{"formula": "Cd3Hg3S2Te4", "sg": "P3m1", "xc": "r2SCAN", "elastic constant C44 [GPa]": 11.28, "Poisson's ratio (Hill average)": 0.363, "longitudinal speed of sound in a polycrystal [km/s]": 3.076, "transverse speed of sound in a polycrystal [km/s]": 1.425, "elastic Debye temperature [K]": 150.4}